InAl$_3$P$_2$As$_2$ [No. 1], neutral phosphorus-on-aluminum antisite defect (site 3 of 3), 32-atom supercell, referenced to the pure elements; SG4; defect formation energy 2.63 eV
TaMo$_3$S$_4$Se$_4$ [No. 1], arsenic at the selenium position (site 3 of 4), 1 of 8 replaced; PET-OMat-S (machine-learned potential) (remark: doubtful: it includes the strain energy of another functional's geometry); substitution energy 1.27 eV
TaSnSe$_2$ [No. 187]; MACE-MPA-0 (machine-learned potential); energy of formation -0.62 eV/atom
BaGa$_2$Ge$_2$ [No. 164], copper at the germanium position, 8.33% Cu doping; BEEF-vdW; density of states within about 0.4 eV of the Fermi level 0.299 states/eV per atom
YAu6Al [C2/m], (010) surface, 4.3 Å film; r²SCAN (remark: doubtful); density of states within about 0.2 eV of the Fermi level 0.278 states/eV per atom
In$_2$TeS$_4$ [No. 87]; GGA-PBEsol; calculated band gap 1.40 eV
YZnGa$_2$ [No. 123], lanthanum at the yttrium position, 1 of 8 replaced; vdW-DF3-opt2 (remark: doubtful: it includes the strain energy of another functional's geometry); substitution energy 0.54 eV
LuPdAu$_3$ [No. 8]; HSE; density of states within about 0.4 eV of the Fermi level 0.309 states/eV per atom
Nb$_8$Au [No. 139]; GGA-PBEsol; density of states within about 0.2 eV of the Fermi level 0.858 states/eV per atom; shear modulus (Hill average) 53.41 GPa; Young's modulus (Hill average) 146.5 GPa; elastic constant C11 262.8 GPa; elastic constant C12 166.3 GPa; elastic constant C13 144.9 GPa
InAuCuBi [No. 156], neutral carbon interstitial defect, 36-atom supercell, referenced to the pure elements; MACE-MPA-0 (machine-learned potential); defect formation energy 3.43 eV
Cu$_3$Sc$_2$InO$_6$ [No. 12]; MACE-MPA-0 (machine-learned potential); volume 13.6 Å³/atom
Ga6P2As3Sb [Pmm2], Mg substituting for Ga (site 1 of 4), 1 in 12; GGA-PBEsol (remark: doubtful); substitution energy 0.33 eV
Sc$_4$PtAu$_2$Zn(11$\bar{2}$0) [No. 166], 4.7 Å slab; HSE; work function 3.78 eV
CrAuSe$_4$ [No. 10], neutral selenium vacancy (next to 2 Cr and 1 Se), calculated in a cell of 24 atoms; r²SCAN+rVV10; calculated gap between filled and empty levels 0.000 eV
RbVP$_2$S$_7$ [No. 5], neutral phosphorus interstitial, calculated in a cell of 33 atoms; GGA-PBEsol; net spin moment of the cell 5 μB; largest spin moment on one atom 1.629 μB
MgHf$_2$In$_3$ [No. 123]; GGA-PBEsol; energy of formation -0.17 eV/atom
Ag8Ga2Sb [C2/m]; PBEsol+D3(BJ) (remark: doubtful: the k-mesh, or the interpolation on it, may be too coarse); density of states within about 0.4 eV of the Fermi level 0.302 states/eV per atom
Sc8TeSe7 [C2/m]; GGA-PBEsol; density of states within about 0.4 eV of the Fermi level 0.536 states/eV per atom; energy of mixing from ScTe and ScSe in the P63/mmc structure 24.53 meV/atom
LaNb2Ni9 [C2/m], neutral Ni vacancy (10-fold site), 36-atom cell; GGA-PBEsol; density of states within about 0.4 eV of the Fermi level 1.119 states/eV per atom
CsLiSeO$_4$ [No. 216], neutral selenium vacancy, calculated in a cell of 56 atoms; r²SCAN (remark: doubtful: the cell's symmetry or starting geometry may have kept it from a lower structure); net spin moment of the cell 6 μB; largest spin moment on one atom 1.417 μB
PdN$_2$O$_6$, atomically thin sheet; HISS; ionization energy 9.20 eV
Cd2MnSbO6 [C2/m], Cu substituting for Cd, 1 in 8; r²SCAN+rVV10 (remark: not the ground state); net spin moment of the cell 17 μB; largest spin moment on one atom 3.439 μB
TaNiGe [No. 62]; r²SCAN+rVV10; volume 13.9 Å³/atom
Ti$_4$AgCu$_3$Al$_4$ [No. 38], neutral aluminum-on-titanium antisite defect (next to 1 Ag, 5 Al, 6 Cu and 4 Ti), 36-atom supercell, referenced to the pure elements; vdW-DF (remark: doubtful: it includes the strain energy of another functional's geometry); defect formation energy 0.40 eV